Crystal & Space group & System & experiment & Method & Remark & ΔH_f [eV atom⁻¹] \\
\hline
ordered Be2Hf0.25Zr0.75 & Fmmm, #69 & - & - & OFR2 & doubtful: it includes the strain energy of another functional's geometry & -0.20 \\
Cd2SSe3Sn & P1, #1 & - & - & HSE06 & - & -0.59 \\
Ta4Mo3Ir & Pmmm & - & - & HSE06 & - & -0.41 \\
In4GaAl3Sb8 & Cm & - & - & TM & doubtful: it includes the strain energy of another functional's geometry & -0.03 \\
lanthanum silver telluride (LaAg8Te6) & R-3, #148 & - & - & MACE-MPA-0 (machine-learned potential) & - & -0.34 \\
AsCuOSr2 & P2_1/m, #11 & - & - & r2SCAN+rVV10 & - & -1.66 \\
titanium niobium cobalt silicide (TiNb3Co4Si4) & Pm, #6 & - & - & HSE06 & - & -0.07 \\
NbS3SeW & Pm, #6 & - & - & optB88-vdW & - & -1.07 \\
tantalum iridium oxide (TaIrO4) & C2/m, #12 & - & - & r2SCAN+D3(BJ)-ATM & - & -1.97 \\
AlCl10H4In & P1, #1 & - & - & r2SCAN+D3(BJ) & doubtful: it includes the strain energy of another functional's geometry & -1.05 \\
BrCsO3 & R3m, #160 & - & formation enthalpy = -374 kJ/mol (298 K) & MS1 & doubtful: it includes the strain energy of another functional's geometry & -0.71 \\
Br2Ca3O4Si & P-1, #2 & - & - & r2SCAN+rVV10 & doubtful: it includes the strain energy of another functional's geometry & -3.12 \\
gadolinium platinum silicide (GdPtSi) & I4_1md, #109 & - & - & SevenNet-l3i5 (machine-learned potential) & - & -1.17 \\
HfTaGe & Pnma & - & - & MACE-MPA-0 (machine-learned potential) & - & -0.58 \\
yttrium copper silicide (YCuSi) & P-6m2, #187 & - & - & PET-OMat-S (machine-learned potential) & - & -0.66 \\
SSb6Se3Te5 & Cm, #8 & - & - & LDA & doubtful: it includes the strain energy of another functional's geometry & -0.16 \\
GePbSi4Sn6 & C222, #21 & - & - & PET-OMat-S (machine-learned potential) & - & 0.17 \\
Rb-Na-Bi compound RbNa2Bi & Fm-3m, #225 & - & - & optB88-vdW & doubtful: it includes the strain energy of another functional's geometry & -0.45 \\
Mg-Ag-Al-Ga compound Mg8Ag6AlGa & I4/mmm, #139 & - & - & AM05 & doubtful: it includes the strain energy of another functional's geometry & -0.19 \\
Fe-Pd-Zn compound FePd2Zn & P4/mmm, #123 & - & - & HSE06 & doubtful: it includes the strain energy of another functional's geometry & -0.51 \\
Au4Ba2GeS4Se4Si & P2, #3 & - & - & MACE-MPA-0 (machine-learned potential) & - & -0.76 \\
Sr-Pd-In-Ga compound SrPdIn2Ga2 & Cmc2_1, #36 & - & - & PBEsol & - & -0.47 \\
S3SeSnTi & Pm, #6 & free-standing 2D crystal, 1 ML & - & rev-vdW-DF2 & - & -0.80 \\
ordered Mg0.25Cd0.75O & Cmmm, #65 & - & - & HSE06 & doubtful: it includes the strain energy of another functional's geometry & -1.42 \\
TiNb2N3 & P-6m2 & - & - & LAK & doubtful: it includes the strain energy of another functional's geometry & -1.40 \\
ordered Cd0.2Hg0.8Se & I-4, #82 & - & - & PBEsol & - & -0.27 \\
vanadium gallium nitride (V3GaN) & Cmcm, #63 & - & - & SevenNet-l3i5 (machine-learned potential) & - & -0.70 \\
Mo2ReS5Te & Cm, #8 & - & - & r2SCAN+D3(BJ) & - & -0.74 \\
yttrium iridium silicide (Y2IrSi2) & P4/mbm, #127 & - & - & optB88-vdW & doubtful: it includes the strain energy of another functional's geometry & -0.98 \\
AsHgS3Tl & Cmce, #64 & - & - & TM & - & -0.27 \\
tantalum tungsten nitride (Ta2WN3) & P-6m2, #187 & - & - & PBEsol & - & -0.96 \\
Pt3S5Se & Cm, #8 & - & - & rev-vdW-DF2 & doubtful: it includes the strain energy of another functional's geometry & -0.47 \\